Calculated properties

orthorhombic BiF$_2$N$_2$V in Cmmm, #65, (010)-oriented surface, film thickness 7.5 Å by GGA-PBE => total magnetic moment per atom 0.02 Bohr magnetons per atom